DFT results

We ran revTPSS on Pt (space group Fm-3m) and found that its spin contribution to the Pt magnetic moment is 0.00 Bohr magnetons.